First-principles data

CH3OH* dissociation to CH3O* + H* on O/Ru(0001) with 11.8 O atoms/nm², slab area 1.02 × 10⁻¹⁴ cm² per cell | RPBE//rev-vdW-DF2 | energy barrier for the surface reaction from the adsorbed initial state 1.40 eV | ETS − E(separately adsorbed products) 0.76 eV | ETS − E(gas-phase reactant) 1.42 eV | difference in gas-referenced transition-state energy between the covered and clean surfaces (covered − clean) 0.70 eV